First-principles data

r2SCAN run on Li3Al2GaO6 (space group C2/m), neutral O vacancy (site 2 of 2), 48-atom cell finished: mean radial displacement of the defect's first coordination shell (positive outward) = 0.014 Å, largest atomic shift in the host crystal = 0.396 Å
PBEsol run on cesium potassium selenide CsKSe (space group No. 216) (remark: doubtful) finished: hole effective mass (harmonic mean over directions) = 2.077 m_e
PBE0@PBE run on Zn2SeTe (space group R3m), (11-20) surface, 6.3 Å film finished: computed minimum direct energy gap = 3.281 eV; vs lab value: bulk ZnSe0.5Te0.5 (alloy, F-43m): band gap 2.3 eV
rSCAN run on PtS2 (platinum disulfide) (space group No. 164), 2D slab, layer count 2 finished: computed minimum direct energy gap = 1.347 eV
PBE+D3(BJ) run on Ta3NbS8 (space group Pmm2), Cl substituting for S (site 1 of 4), 1 in 16 finished: a-axis length = 3.298 Å, b lattice parameter = 11.78 Å, unit-cell edge length c = 5.711 Å, mean distance between the dopant and its 3 nearest neighbours = 2.556 Å, relative variation of the volume per atom = 1.028 %
r2SCAN+SOC run on NbPt2Si3 (space group Pmc21) finished: density of electronic states g(E) within roughly 0.4 eV on either side of the Fermi level = 0.294 states/eV per atom
LDA run on indium aluminum gallium nitride In3AlGa2N6 (space group No. 157) finished: cell volume per atom = 12.8 A^3/atom
PBEsol run on NbTaCN (space group No. 25) finished: formation energy from the elements = -0.93 eV/atom
PBE run on MnSe (manganese selenide) (space group No. 194), (10-10) facet, slab thickness = 13.1 Å (remark: not the ground state) finished: density of electronic states g(E) within roughly 0.2 eV on either side of the Fermi level = 0.577 states/eV per atom, near-EF spin polarization = 22.33 %, maximum site-projected spin moment = 4.284 μB
PBEsol run on indium aluminum phosphide InAlP2 (space group No. 31), (100) facet, slab thickness = 6.0 Å finished: E_vac − E_VBM = 5.54 eV
PET-OMat-S (machine-learned potential) run on Ti2GeSi3 (space group No. 13), (001) facet, slab thickness = 4.3 Å finished: surface energy per unit area = 1.50 J m⁻²
PBEsol run on Ti2GaAl (space group Pmmm) finished: formation energy from the elements = -0.47 eV/atom